DFT results

β-Si3N4(0001) slab capped with 6.0 NH2/nm² and 6.0 NH/nm², etch step (*N)HfF3 + H2O(g) → *NH + HfF3(OH)(g) (H2O breaking the last Hf-N back bond; once the site has reacted with 2 HF; Hf in place of the reacting Si atom; the site also has a dative bond to *NH2), simulation box with 1.50 nm² in-plane area; r²SCAN+rVV10; change in the cell's outward dipole (after the step, with any gaseous product gone, from the surface before the step): 0.69 e Å
gas-phase dissociative ionization e⁻ + Pt(MeCp)Me → Pt(MeCp)⁺ + CH3 + 2 e⁻; PBE0-D3(BJ)//ωB97X-D3(BJ) (remark: not checked against measurements; a ground state's spin is unsure); thermochemical threshold energy at 0 K: 9.61 eV
reaction C2H2* + O* → CHC* + OH* on the Mo(321) surface; harmonic transition-state theory on optB88-vdW//rev-vdW-DF2 (remark: the same calculation in rev-vdW-DF2 missed its lab check on barriers); log10 of the forward rate constant in s⁻¹ (200 °C, per site at unit coverages): -1.7; log10 of the forward rate constant in s⁻¹ (300 °C, per site at unit coverages): 0.8; log10 of the forward rate constant in s⁻¹ (400 °C, per site at unit coverages): 2.7; log10 of the backward rate constant in s⁻¹ (300 °C, per site at unit coverages): 4.6
OH-terminated m-HfO2(001) (7.6 bridging OH nm⁻²), Si atom (in C3H9Si; bonded to 3 C, and to O of the surface) of the adsorbed product of the step O-H* + SiMe3(NMe2) → O-SiMe3* + HNMe2, adsorption density 0.95 nm⁻²; PBEsol ΔSCF on r²SCAN+rVV10 geometries (remark: its lab check passed, but had no case like this; the product may have lower forms); core-level Si 2p3/2 binding energy (from the vacuum level of the adsorbate-free surface, calibrated to one measured line): 105.52 eV
corundum (Al2O3), Ir at an interstitial site (Ir_i), overall spin moment 0 μB when the defect charge is -1, 1 μB when it is -2; r2SCAN (remark: the same atoms are lower as another defect; such values missed their lab check); relaxation energy (charge -1, from the geometry of charge -2): 2.65 eV
a-InGaZnO4 at a low density of 4.75 g/cm³, Zn atom (neighbours O at 1.94, 1.96 and 1.98 Å; H at 1.64 Å; nearest metal Zn at 2.85 Å; 1.64 Å from the defect) at interstitial H (charge -1; as H on metal; nearest metals Zn at 1.6 Å, In at 2.1 Å, Zn at 2.1 Å, Ga at 3.0 Å and In at 3.2 Å); LAK ΔSCF on r²SCAN geometries (remark: not checked against measurements; a learned potential made the glass; usually not the lowest form at this charge; without the cell's charged background, about 0.2 eV higher per unit of positive charge); core-level Zn 2p binding-energy shift (relative to its element's mean in the defect-free film): -0.30 eV
4H-CSi, F–F complex (F_i–F_i), most stable configuration of each charge state; DD-r²SCAN (remark: the pair may not be bound; not checked against measurements); lowest principal value of the elastic dipole (positive if it expands the crystal) (charge -2, Fermi level at the valence band top): 22.2 eV; middle principal value of the elastic dipole (positive if it expands the crystal) (charge -2, Fermi level at the valence band top): 22.5 eV; highest principal value of the elastic dipole (positive if it expands the crystal) (charge -2, Fermi level at the valence band top): 33.9 eV
Mo(CO)6 on non-crystalline SiO2 with 4.1 F per nm², molecularly adsorbed at 0.69 per nm²; r²SCAN+rVV10 (remark: one small patch, and a learned potential made the glass; the surface is metastable, as it has a lower form); deformation energy of the surface: 0.02 eV; deformation energy of the adsorbate: 0.04 eV; interaction energy of the deformed adsorbate and surface: -0.72 eV; nonlocal dispersion term of the adsorption energy: -0.50 eV
a-TiO2 (4.1 OH/nm²), reaction MoO2Br2 → MoO2Br* + Br*, 1.46 nm² of surface per supercell; HSE06-D3(BJ)//r²SCAN+rVV10 (remark: r2SCAN+rVV10 missed its lab check on barriers; one patch of a glass that a learned potential made; the saddle may be that of another motion); activation barrier (from the adsorbed state): 0.04 eV; transition-state energy (relative to the separated reactants): -1.28 eV
gas-phase reaction Bi(NEtMe)3 → Bi(NEtMe)2 + NEtMe; a collision-limit estimate on ωB97M(2)//PBE0-D3(BJ) (remark: not checked against measurements); log10 of an upper bound on the high-pressure rate constant in s⁻¹ (200 °C): -1.1; log10 of an upper bound on the high-pressure rate constant in s⁻¹ (300 °C): 2.7; log10 of an upper bound on the high-pressure rate constant in s⁻¹ (400 °C): 5.3
a shorted capacitor of polar (Pca21) Hf0.5Zr0.5O2 (001) between O-ended IrO2(100) electrodes, 8 cation planes thick, ordered alloy, rutile IrO2 strained to fit the film, abrupt single-domain model, polarization counted from cubic fluorite, polarized from bottom to top, with one O vacancy in the outermost layer at the bottom interface, one per 79 Å², neutral cell; PBEsol with a finer k-mesh on r²SCAN+rVV10 geometries (remark: not checked against measurements; includes a change in the film far from the defect; the film became distorted at an interface); vacancy formation energy (relative to O2 at 0 K, uncorrected): 2.48 eV
N2H4* → 2 NH2* on Rh(111); harmonic transition-state theory on r²SCAN+rVV10//rev-vdW-DF2 (remark: the same calculation in rev-vdW-DF2 missed its lab check on barriers; the slab's lower magnetic state isn't used); log10 of the forward rate constant in s⁻¹ (200 °C): 8.8; log10 of the forward rate constant in s⁻¹ (300 °C): 9.5; log10 of the forward rate constant in s⁻¹ (400 °C): 10.1; log10 of the backward rate constant in s⁻¹ (300 °C, per site at unit coverages): -3.4; log10 of the reaction probability per collision from the gas (300 °C): 0.0
the gas-phase dissociative electron attachment e⁻ + GaH2(NH3) → GaH2⁻ + NH3; B2GP-PLYP-D3(BJ)//ωB97X-D3(BJ) (remark: not checked against measurements); thermochemical threshold energy at 0 K: -0.38 eV
gaseous MgH(OMe), name: hydrido(methoxo)magnesium; ωB97X-D3(BJ); zero-point energy: 1.264 eV; lowest harmonic wavenumber: 97 cm-1; highest harmonic wavenumber: 3040 cm-1
Si, B–Cr complex (B_Si–Cr_i), charge +1, spin 2, about Cs symmetry, nucleus: B with 4 Si at 2.09 to 2.19 Å and 1 Cr at 2.23 Å, part of the defect, 2.23 Å from the atom with the most spin; HSE06 (remark: in a test radical the isotropic part was over 25% off the all-electron value); principal ¹¹B hyperfine value (smallest in size): -6.83 MHz; principal ¹¹B hyperfine value (middle in size): -9.30 MHz; principal ¹¹B hyperfine value (largest in size): -12.6 MHz; core-polarization part of the isotropic ¹¹B hyperfine coupling: 0.54 MHz
In-Ga-O in the amorphous phase (In:Ga at. ratio 3:1), In atom (bonded to 5 O; to 6 O without the defect; 3.64 Å from the defect) at an O vacancy holding one H (charge +1; as H on metal; the missing O was bonded to 2 In and 1 Ga; nearest metals Ga at 1.8 Å, In at 2.6 Å, In at 2.6 Å, Ga at 2.9 Å and In at 3.6 Å); HSE06 on r²SCAN geometries (remark: such values missed their lab check, which had only other elements; a learned potential made the glass; the sign means little, as η is near 1); quadrupole coupling C_Q of ¹¹⁵In: 302 MHz
germanium-doped Hf0.5Zr0.5O2, monoclinic P21/c polymorph, 3.12% cation-site doping, fully relaxed Zr16Hf15GeO64 supercell, one special quasi-random structure; LDA (remark: not checked against measurements); shortest edge of the pseudocubic cell: 5.060 Å; middle edge of the pseudocubic cell: 5.141 Å; longest edge of the pseudocubic cell: 5.240 Å
Ru(0001) with 4.0 Cl per nm² on its terrace, etch step *RuO2 + *Cl → RuO2Cl(g) (the Ru is an adatom, and takes Cl from the terrace), 1.01 nm² cell; rev-vdW-DF2//r²SCAN+rVV10 (remark: not checked against measurements; a higher saddle may lie on the way; the open-shell product is less sure); overall barrier (largest rise from any state to a later one, desorption included): 4.89 eV
amorphous In-Ga-Zn oxide (In:Ga:Zn = 1:1:2), O atom (bonded to 2 In, 1 Ga and 1 Zn; 3.43 Å from the defect) at an O vacancy (charge +2; the missing O was bonded to 2 In and 2 Zn; nearest metals Zn at 2.0 Å, In at 2.4 Å, In at 2.4 Å, Zn at 3.0 Å and Ga at 3.4 Å); HSE06 on r²SCAN geometries (remark: such values missed their lab check; a learned potential made the glass; includes a lasting rearrangement of the glass); quadrupole coupling C_Q of ¹⁷O: 2.59 MHz
gas-phase reaction Al2(N(CH3)2)6 → 2 Al(N(CH3)2)3; RPBE//PBE0-D3(BJ) (remark: not checked against measurements); dissociation enthalpy at 298 K: 72.9 kJ/mol
atomic oxygen adsorbed on the GaN(10-10) surface with one NH2 on each topmost Ga atom and one H on each topmost N atom, 1.01/nm² coverage; r²SCAN+rVV10 (remark: at best metastable, as a reacted form is lower in r2SCAN+rVV10); shortest bond from adsorbate O to surface N: 1.41 Å; shortest hydrogen bond (N-H···O, from the surface's H to the acceptor): 1.60 Å
tin-doped Hf0.5Zr0.5O2, antipolar orthorhombic phase (Pbca), dopant concentration 6.25% of cation sites, fully relaxed Hf15Zr15Sn2O64 supercell, one special quasi-random structure; r²SCAN+rVV10; mean Bader charge of Sn: 2.60 e; mean Bader charge of Hf: 2.73 e; mean Bader charge of Zr: 2.69 e; mean Bader charge of O: -1.35 e
rutile O2Sn (P42/mnm), oxygen–tin divacancy (Vac_O–Vac_Sn), charge -1, spin 1/2, about C1 symmetry, nucleus: Sn with 6 O at 2.02 to 2.08 Å, 2.07 Å from the atom with the most spin; DD-PBE0 on HSE06 geometries; net spin on the atom (in its Voronoi cell): -0.006 electrons
oxygen vacancy in amorphous indium–zinc oxide (In:Zn atomic ratio 1:3), number of atoms: 153, sample index: 6; HSE06 + transition-state theory with r²SCAN prefactors (remark: a learned potential made the glass; not checked against measurements; corrected for the glass's own relaxation); activation energy of the defect's diffusivity (charge +2, 100 to 400 °C): 1.40 eV; log10 of the diffusivity's Arrhenius prefactor in cm²/s (charge +2, 100 to 400 °C): -0.2